AlIn4GaTe6, sheet by r²SCAN+D4 (remark: doubtful) → conduction band minimum below the vacuum level 3.79 eV
Li₂ScTaS₄ (space group P2/m), ε_[010] = -1.5%, uniaxial by PBE → longest Li bond length in the first coordination shell 2.649 Å, avg. transverse strain ε_T 0.313 %
CdHg4Se5 (space group I-4m2) by PBE → V/N 30.6 Å3/atom
HfMn2Ru9 (space group R3m) by PBE → total magnetic moment per atom 0.03 μB per atom